DFT results

- rhombohedral Ag4Pt3 (R3, #146): PBEsol electronic DOS in a window of about ±0.4 eV centered on the Fermi energy 0.667 states/eV per atom